SevenNet-0 (machine-learned potential) gives Sn3SiGe4 in R3, no. 146 an energy of mixing from Sn3Ge5 and Sn3Si5 in the R3 structure of -10.42 meV/atom.